Simulation summary

Cs2GeSnCl6 (#123) by PBEsol (remark: without LO-TO splitting) -> highest zone-center phonon frequency 235 cm⁻¹